r²SCAN gives TiVMo₂N₄ in P6̄m2 a density of electronic states g(E) within roughly 0.4 eV on either side of the Fermi level of 0.389 states/eV per atom.